La3NiN3 (P4/mmm, no. 123), element: Ni
functional: r²SCAN
average screening-induced shift of the nickel 2p3/2 level: -0.04 eV